Simulation summary

Task: estimate the transition-state theory on optB88-vdW//r²SCAN+rVV10 result for the reaction HfCl4 → HfCl3* + Cl* at a full inhibitor layer of acetone (bound by acetone → C3H5O* + ½ H2; 4.7 per nm²) on bare W(110) (1.48 nm² cell, gas at 10 Pa) (remark: not checked against measurements; from a constrained structure, not a true saddle; the product can fall back, so it assumes a further step that takes 1 s; the top may be a constrained point on the way into the layer; with estimated vibrations).
Answer: log10 of the net rate per site in s⁻¹, ignoring competing reactions (150 °C) -11.7, log10 of the net rate per site in s⁻¹, ignoring competing reactions (250 °C) -12.1 and log10 of the net rate per site in s⁻¹, ignoring competing reactions (350 °C) -12.4

Task: estimate the transition-state theory on rev-vdW-DF2//r²SCAN+rVV10 result for the reaction MoOCl4 → MoOCl3* + Cl* (with one of the surface's O pulled off it and onto the Mo in the product's settled form) on amorphous HfO<sub>2</sub> with 6.7 × 10¹⁴ F atoms/cm² (supercell area 1.19 nm², p<sub>gas</sub> = 10 Pa) (remark: this method missed its lab check on sticking probabilities; a lower path may exist; an unconfirmed saddle; one patch of a glass that a learned potential made; the product can fall back, so it assumes a further step that takes 1 s; the slab has a lower form; with estimated vibrations).
Answer: log10 of the net rate per site in s⁻¹, ignoring competing reactions (150 °C) 1.4, log10 of the net rate per site in s⁻¹, ignoring competing reactions (250 °C) 0.8, log10 of the net rate per site in s⁻¹, ignoring competing reactions (350 °C) -1.3 and log10 of the net rate per site in s⁻¹, ignoring competing reactions (450 °C) -2.8

Task: estimate the transition-state theory on rev-vdW-DF2//r²SCAN+rVV10 result for the reaction Hf(NMe2)4 → Hf(NMe2)3* + NMe2* (Hf(NMe2)4 = tetrakis(dimethylamido)hafnium) at a full inhibitor layer of butanoic acid (bound by nPrCOOH → C4H7O2* + ½ H2; 6.1 per nm²) on clean (111) surface of copper (supercell area 1.48 nm², p<sub>gas</sub> = 10 Pa) (remark: not checked against measurements; a lower path may exist; a structure isn't fully relaxed; from a constrained structure, not a true saddle; the final products' energy is unknown; the inhibitors move aside, over an unknown barrier; with estimated vibrations).
Answer: log10 of the net rate per site in s⁻¹, ignoring competing reactions (150 °C) -77.1, log10 of the net rate per site in s⁻¹, ignoring competing reactions (250 °C) -63.4 and log10 of the net rate per site in s⁻¹, ignoring competing reactions (350 °C) -54.1

Task: estimate the transition-state theory on r²SCAN+rVV10 result for the reaction Co(CO)3(NO) → Co(CO)3* + NO* on bare TiN(100) slab (supercell area 1.16 nm², p<sub>gas</sub> = 10 Pa) (remark: this method missed its lab check on sticking probabilities; its electronic state is in doubt; the adsorbed molecule has a nearly broken bond; the product can fall back, so it assumes a further step that takes 1 s; the saddle may be that of another motion; with estimated vibrations).
Answer: log10 of the net rate per site in s⁻¹, ignoring competing reactions (150 °C) -1.8, log10 of the net rate per site in s⁻¹, ignoring competing reactions (250 °C) 1.2, log10 of the net rate per site in s⁻¹, ignoring competing reactions (350 °C) 2.7 and log10 of the net rate per site in s⁻¹, ignoring competing reactions (450 °C) 2.6

Task: estimate the transition-state theory on ωB97M-V//r²SCAN+rVV10 result for the reaction [C8H17O3P]H* + Hf(NMe2)4 → [C8H17O3P]Hf(NMe2)3* + HNMe2 (Hf(NMe2)4 = tetrakis(dimethylamido)hafnium) at a full inhibitor layer of octylphosphonic acid (bound by OctPO3H2 + OH* → PC8H18O3* + H2O; 4.1 per nm²) on amorphous SiO<sub>2</sub> with 4.1 OH per 100 Å² of surface (supercell area 1.45 nm², p<sub>gas</sub> = 10 Pa) (remark: not checked against measurements; a product has no bond to the surface, and might desorb; one patch of a glass that a learned potential made; other bonds change too; the slab has a lower form; with estimated vibrations).
Answer: log10 of the net rate per site in s⁻¹, ignoring competing reactions (150 °C) -13.4, log10 of the net rate per site in s⁻¹, ignoring competing reactions (250 °C) -11.9 and log10 of the net rate per site in s⁻¹, ignoring competing reactions (350 °C) -10.8

Q: What does transition-state theory on r²SCAN+rVV10 give for the reaction [C5H14NSi]* + Hf(NMe2)4 → NMe2* + [C5H14NSi]Hf(NMe2)3* (Hf(NMe2)4 = tetrakis(dimethylamido)hafnium) at a full inhibitor layer of (dimethylamino)trimethylsilane (bound by SiMe3(NMe2) → SiC5H14N* + ½ H2; 2.2 per nm²) on clean (10-10) surface of ruthenium (supercell area 0.92 nm², p<sub>gas</sub> = 10 Pa) (remark: not checked against measurements; a structure isn't fully relaxed; crowded by its periodic images; from a constrained structure, not a true saddle; its electronic state is in doubt; r2SCAN+rVV10's magnetism here may be an artefact; the final products' energy is unknown; with estimated vibrations)?
A: The log10 of the net rate per site in s⁻¹, ignoring competing reactions (150 °C) is -35.8, the log10 of the net rate per site in s⁻¹, ignoring competing reactions (250 °C) is -30.3 and the log10 of the net rate per site in s⁻¹, ignoring competing reactions (350 °C) is -26.5.

Q: What does transition-state theory on r²SCAN+rVV10 give for the reaction Mo(CO)6 → Mo(CO)5* + CO* at a full inhibitor layer of HCOOH (bound by HCOOH → CHO2* + ½ H2; 7.2 per nm²), less one molecule per cell, on clean (110) surface of molybdenum (supercell area 1.54 nm², p<sub>gas</sub> = 10 Pa) (remark: not checked against measurements; from a constrained structure, not a true saddle; the inhibitors move aside, over an unknown barrier; the top may be a constrained point on the way into the layer; with estimated vibrations)?
A: The log10 of the net rate per site in s⁻¹, ignoring competing reactions (150 °C) is -12.4, the log10 of the net rate per site in s⁻¹, ignoring competing reactions (250 °C) is -10.7 and the log10 of the net rate per site in s⁻¹, ignoring competing reactions (350 °C) is -9.6.